Calculated properties

orthorhombic magnesium tetraboride (Pnma, no. 62), Lu substitutional on Mg, 1/8 substitution by optB88-vdW (remark: doubtful: it includes the strain energy of another functional's geometry) → ΔE$_{sub}$ -0.64 eV
hexagonal SrAuSi (P$\bar{6}$m2, no. 187), Sn substitutional on Si, 1/8 substitution by r2SCAN meta-GGA (remark: doubtful) → ΔE$_{sub}$ -0.08 eV
Pt3Bi2Se2 (I213), Te substituting for Se, 1 in 8 by optB88-vdW (remark: doubtful: it includes the strain energy of another functional's geometry) → ΔE$_{sub}$ 0.21 eV
triclinic ordered In$_{2.5}$Ga$_{0.5}$N$_2$As (P1, no. 1), P substitutional on As (next to 1 Ga and 3 In), 1/4 substitution by SG4 (remark: doubtful: it includes the strain energy of another functional's geometry) → ΔE$_{sub}$ -0.32 eV
tetragonal Ca$_2$TiRh$_4$As$_3$ (P$\bar{4}$m2, no. 115), P substitutional on As (4-fold site), 1/9 substitution by HSE06 hybrid DFT → ΔE$_{sub}$ -0.24 eV
hexagonal tungsten disilicide (P6$_2$22, no. 180), Sc substitutional on W, 1/9 substitution by DFT (PBEsol) → ΔE$_{sub}$ -0.52 eV
ScI3, Y substituting for Sc in a sheet, 1 in 8 by AM05 (remark: doubtful: it includes the strain energy of another functional's geometry) → ΔE$_{sub}$ -0.63 eV
rhombohedral Cr$_3$GaN (R$\bar{3}$m, no. 166), Cd substitutional on Ga, 1/7 substitution by DFT (PBEsol) → ΔE$_{sub}$ 1.36 eV
CsRb2Au3As2 (R-3m), Zn substituting for Au, 1 in 12 by r2SCAN meta-GGA (remark: doubtful) → ΔE$_{sub}$ 0.88 eV
Heusler NbRu$_2$Al, Mn substitutional on Al, 1/8 substitution by r2SCAN meta-GGA → ΔE$_{sub}$ 1.82 eV
tetragonal NbCoAl (I4mm, no. 107), Hf substitutional on Nb, 1/9 substitution by DFT (PBEsol) → ΔE$_{sub}$ -0.06 eV
orthorhombic RuAl$_2$ (Fddd, no. 70), Be substitutional on Al, 1/32 substitution by AM05 (remark: doubtful: it includes the strain energy of another functional's geometry) → ΔE$_{sub}$ 0.96 eV
monoclinic ordered Cd$_{0.5}$Zn$_{0.5}$O (P2, no. 3), In substitutional on Cd (site 2 of 2), 1/6 substitution by LAK (remark: doubtful: it includes the strain energy of another functional's geometry) → ΔE$_{sub}$ -0.57 eV
orthorhombic MgLa$_2$Zn$_4$In$_3$ (C222, no. 21), Hg substitutional on In (4-fold site), 1/9 substitution by r2SCAN+SOC (remark: doubtful: it includes the strain energy of another functional's geometry) → ΔE$_{sub}$ 0.27 eV
BaCo2N2 (I4/mcm), C substituting for N, 1 in 12 by WC (remark: doubtful: it includes the strain energy of another functional's geometry) → ΔE$_{sub}$ 1.72 eV
hexagonal ZrSSe (P6$_3$mc, no. 186), Te substitutional on S, 1/8 substitution by r2SCAN+D3(BJ) → ΔE$_{sub}$ 1.38 eV